{"compound": "HfO2/SiO2/(110) Si heterostructure", "system": "Hf atom (bonded to 6 O at 1.94 to 2.44 Å; 2.0 Å from the defect's centre; 3.4 Å into the amorphous HfO2 from the SiO2/HfO2 interface nearest the channel's upper face) at an O vacancy (charge +2; 3.5 Å into the amorphous HfO2 from the SiO2/HfO2 interface nearest the channel's upper face) in a stack", "method": "r2SCAN ΔSCF on HSE06 geometries", "remark": "atoms' shifts narrowly missed their lab check; one small model of the interface; includes a wider rearrangement of the stack; atoms move off their sites; the defect has rebonded away from its first site; a final state kept from drawing electrons into an empty level; the frozen core made Hf's shifts 21% too large in test molecules", "Hf 4f binding energy shift relative to the average inside the defect-free amorphous HfO2 [eV]": 0.45}
{"compound": "α-aluminum(III) oxide", "system": "H-Hf pair (H_i–Hf_Al), charge -2, atom: Hf with 1 H at 1.83 Å, 6 O at 2.05 to 2.26 Å and 1 Al at 2.56 Å, part of the defect", "method": "r2SCAN ΔSCF", "remark": "such values missed their lab check, which had only other elements; the frozen core may make Hf's shifts 10 to 20% too large", "Hf 4f core-level shift with respect to Hf_Al in the +1 charge state [eV]": -4.22, "initial-state Hf 4f binding-energy shift with respect to the Hf_Al defect with charge +1 [eV]": -3.72, "final-state screening term in ΔEB(Hf 4f) relative to Hf_Al(q = +1) [eV]": -0.50}
{"compound": "a-HfO2 on a-SiO2", "system": "Hf atom (bonded to 6 O at 2.01 to 2.81 Å; 2.0 Å from the defect's centre; 4.8 Å into the amorphous HfO2 from the other interface) at an O vacancy (charge 0; 5.5 Å into the amorphous HfO2 from the interface) in a stack", "method": "PBEsol ΔSCF on HSE06 geometries", "remark": "atoms' shifts narrowly missed their lab check; one small model of the interface; the frozen core made Hf's shifts 21% too large in test molecules", "Hf 4f core-level shift relative to the same atom in the defect-free structure [eV]": -0.61, "initial-state term of ΔEB(Hf 4f) relative to the same atom in the defect-free model [eV]": -0.12, "final-state term of ΔEB(Hf 4f) relative to the same atom in the defect-free model [eV]": -0.49}
{"compound": "a-Hf0.5Zr0.5O2 on a-SiO2", "system": "Hf atom (bonded to 6 O at 1.97 to 2.17 Å; 4.0 Å from the defect's centre; 3.3 Å into the amorphous Hf0.5Zr0.5O2 from the interface) at interstitial H (charge -1; 3.0 Å into the amorphous Hf0.5Zr0.5O2 from the interface) in a stack", "method": "HSE06 ΔSCF", "remark": "atoms' shifts narrowly missed their lab check; one small model of the interface; the frozen core made Hf's shifts 21% too large in test molecules", "Hf 4f binding energy shift relative to the average inside the defect-free amorphous Hf0.5Zr0.5O2 [eV]": -0.37}